Computed values

Crystal, Space group, Case, Theory, Remark, Result, measured
RbCuO, I4/mmm, -, "Kwant, on bands from HSE06 with spin-orbit coupling", or less, tunnel diode peak current density J_P -6 log₁₀ of A/cm², -
rock-salt LaTe, Fm-3m, -, r2SCAN meta-GGA, -, average interband ε_2 from 800 to 2500 nm 2.7; mean absorption cross section per unit volume of a small sphere in water at wavelengths from 700 to 1350 nm 22.7 μm² per μm³; mean absorption cross section per unit volume of a small sphere in water at wavelengths from 400 to 700 nm 20.2 μm² per μm³, -
Sr2CaO3, Fddd, -, r2SCAN meta-GGA, -, total magnetic moment per atom 0.0 μB per atom, -
As2 Mn1 O6, No. 162, -, r2SCAN meta-GGA, -, calculated VBM–CBM gap 2.0 eV, -
C3 N4 Ti8, No. 166, -, r2SCAN meta-GGA, -, total magnetic moment per atom 0.0 μB per atom, -
Hf6 N1 O1, No. 148, -, r2SCAN meta-GGA, -, ρ 13.25 g/cm³; energy above the convex hull of competing phases 4 meV/atom; energy of cohesion 6.98 eV per atom; DOS at E_F 0.36 per eV per atom, -
Pb1 Te1 Y2, No. 166, -, r2SCAN+rVV10, -, ρ 7.05 g/cm³; energy above the convex hull of competing phases 16 meV/atom; energy of cohesion 4.78 eV per atom; DOS at E_F 0.16 per eV per atom, -
O9 Ti1 V3, No. 9, -, r2SCAN+U, the magnetic order is undecided, total magnetic moment per atom 0.1 μB per atom, -
Ni2PtGa, P4/mmm, -, r2SCAN meta-GGA, -, maximum local magnetic moment 0.51 μ_B; saturation magnetization 0.22 T; magnitude of the spin polarization at the Fermi level 55 %; magnetic energy difference ΔE = E_other − E_FM (lowest-energy other order) 37 meV per magnetic atom, -
LaThN2, R-3m, -, "phonons alone in r2SCAN, at 300 K", -, electronic mean free path ℓ at T = 300 K calculated with r²SCAN 6.6 nm, -
Ga5 O12 Sc3, No. 6, -, r2SCAN meta-GGA, -, heat of formation -2.7 eV per atom, -
Ruddlesden–Popper Sr3V2O7, -, -, "r2SCAN+U with the gap of HSE06, with independent particles", -, optical constant k of the film at 248 nm 1.22; film refractive index at 248 nm 2.36, -
I-Cu2WSe4, -, -, vdW-DF-cx, -, heat of formation -0.3 eV per atom, -
Fe5 Ni7, No. 12, -, "r2SCAN+DMFT at 600 K with a fixed double counting, paramagnetic, with an assumed rate for phonons", -, dc resistivity ρ at T = 600 K (DMFT) 84 micro-ohm cm; thermoelectric power calculated within DMFT at 600 K 9.7 μV/K, -
Cs1 O3 Pa1(210) surface, No. 221, -, r2SCAN meta-GGA, -, specific surface energy 0.9 J m⁻², -
Ga4As3P, P-43m, -, r2SCAN meta-GGA, -, ρ 5.03 g/cm³; energy above the convex hull of competing phases 5 meV/atom; energy of cohesion 3.39 eV per atom, -
TlLaTe2, R-3m, -, r2SCAN+rVV10, -, bulk modulus K 33 GPa, -
ordered Hg0.25Zn0.75Te(100) surface, No. 31, -, r2SCAN meta-GGA, -, specific surface energy 0.2 J m⁻², -
Ga2 Te3, No. 9, -, r2SCAN+rVV10, -, "largest eigenvalue of κ_lat (r2SCAN, phonon BTE, T = 300 K) 3.72 W m⁻¹ K⁻¹", -
B2 Mo1 Ti1, No. 38, -, DFT (PBEsol), -, ρ(300 K) 13 micro-ohm cm, -
Ba2BiNbO6, C2/m, -, r2SCAN+rVV10, -, ρ 7.15 g/cm³; energy of cohesion 5.85 eV per atom, -
hexagonal Li2O2, P63/mmc, -, r2SCAN+U+rVV10, -, ρ 2.42 g/cm³; energy above the convex hull of competing phases -45 meV/atom, density 2.36 g/cm³ (given as specific gravity)
As3 Pd4 Se5, No. 146, -, r2SCAN meta-GGA, -, bulk modulus K 100 GPa, -
Br12 Ni1 Sc7, No. 148, temperature: 300, Boltzmann equation in the hybrid HSE06, -, "mode-averaged relative phonon linewidth ⟨Γ/ω⟩ (HSE06 + BTE, 300 K) 3.32 %; wave-like tunneling fraction of κ_L at 300 K from the Boltzmann transport equation with HSE06 17.55 %", -